First-principles data

crystal & symmetry & case & theory & result \\
\hline
TiNb2Si6 & C222 & (001) surface, 19.7 Å film & DFT (r2SCAN) & workfunction 3.99 eV \\
tetragonal BaAu$_{2}$AlSn & No. 129 & - & DFT (r2SCAN) & DOS near E$_{F}$ (about ±0.4 eV) 0.441 states/eV per atom \\